Computed values

With DFT-PBEsol, we obtain for cubic Zn₃Ge in Pm3̄m, no. 221 a polarization-averaged intraband plasma energy of 10.58 eV, a (ρλ)_avg over directions of 6.348 10⁻¹⁶ Ω m² and a VRH Poisson's ratio of 0.459.
Calculations on Cu3Au-type PdAu₃ with DFT-PBEsol yield a polarization-averaged intraband plasma energy of 7.256 eV, a (ρλ)_avg over directions of 9.453 10⁻¹⁶ Ω m² and a relative energy E_rel (reference: Pmm2 structure) of -28.59 meV/atom.
With DFT-PBEsol, we obtain for Cu3Au-type Pt₃Cd a polarization-averaged intraband plasma energy of 6.320 eV and a (ρλ)_avg over directions of 6.670 10⁻¹⁶ Ω m².
Calculations on tetragonal NiRh₂Zn₃ in P4/mmm, no. 123 (at the lattice parameters of NiAu₂Zn₃) with DFT-PBEsol (remark: doubtful) yield a polarization-averaged intraband plasma energy of 4.951 eV and a basal-plane Drude plasma energy ħω_p of 5.221 eV.
Calculations on tetragonal ZrIrAuZn in I4̄m2, no. 119 with DFT-PBEsol (remark: doubtful) yield a polarization-averaged intraband plasma energy of 1.640 eV, a c-axis Drude plasma frequency of 1.395 eV, a ρλ figure of merit for basal-plane transport of 76.69 10⁻¹⁶ Ω m² and a bulk resistivity × MFP, c direction of 65.35 10⁻¹⁶ Ω m².
Calculations on hexagonal Sr₂Si₃Al in P6̄m2, no. 187 (at the lattice parameters of Sr₂Ga₃Al) with DFT-r2SCAN yield a polarization-averaged intraband plasma energy of 4.367 eV, a basal-plane Drude plasma energy ħω_p of 5.043 eV, a c-axis Drude plasma frequency of 2.520 eV, a (ρλ)_avg over directions of 18.88 10⁻¹⁶ Ω m², a ρλ figure of merit for basal-plane transport of 14.60 10⁻¹⁶ Ω m² and a bulk resistivity × MFP, c direction of 45.62 10⁻¹⁶ Ω m².
Calculations on GaBNSb in P3m1 (+1.2% biaxial strain in the (0001) plane) with DFT-PBEsol (remark: doubtful) yield a polarization-averaged intraband plasma energy of 2.735 eV, a basal-plane Drude plasma energy ħω_p of 3.070 eV, a c-axis Drude plasma frequency of 1.893 eV and a bulk resistivity × MFP, c direction of 73.30 10⁻¹⁶ Ω m².
With DFT-PBEsol, we obtain for cubic ScZrRuCu in F4̄3m, no. 216 a polarization-averaged intraband plasma energy of 4.552 eV, a (ρλ)_avg over directions of 10.64 10⁻¹⁶ Ω m², a VRH Poisson's ratio of 0.358, a polycrystalline longitudinal elastic wave velocity v_l of 5.235 km s⁻¹, a polycrystalline shear wave velocity of 2.460 km s⁻¹ and a Debye temperature from elastic constants of 323.4 K.
Calculations on MgGa in Cmmm with DFT-PBEsol (remark: doubtful) yield a polarization-averaged intraband plasma energy of 8.598 eV and a (ρλ)_avg over directions of 8.732 10⁻¹⁶ Ω m².
Calculations on InCuSb in F-43m with DFT-r2SCAN yield a polarization-averaged intraband plasma energy of 7.370 eV and a (ρλ)_avg over directions of 10.54 10⁻¹⁶ Ω m².
Calculations on LaScC in Pmmn with DFT-PBEsol (remark: doubtful) yield a polarization-averaged intraband plasma energy of 2.506 eV.
Calculations on Zn3Ag in P-6m2 (on the lattice of Au3Ag) with DFT-r2SCAN yield a polarization-averaged intraband plasma energy of 8.622 eV, a basal-plane Drude plasma energy ħω_p of 8.409 eV, a c-axis Drude plasma frequency of 9.033 eV, a (ρλ)_avg over directions of 9.251 10⁻¹⁶ Ω m², a ρλ figure of merit for basal-plane transport of 9.330 10⁻¹⁶ Ω m² and a bulk resistivity × MFP, c direction of 9.098 10⁻¹⁶ Ω m².